DFT results

[RS-DDH] orthorhombic KNbO3, at a pressure of 2.5 GPa: computed energy gap = 3.71 eV
[r2SCAN] NiGe2 in #64, [100], [010] shear strain component = +0.75%: density of states within about 0.4 eV of the Fermi energy = 0.353 states/eV per atom, strain energy = 0.087 meV per atom, τ_shear = 0.272 GPa
[WC] BiSbOS2 in Cmc21: electron effective mass = 0.35 mₑ
[PBEsol] Nb3SnO6 in #182: V/N = 13.9 Å^3/atom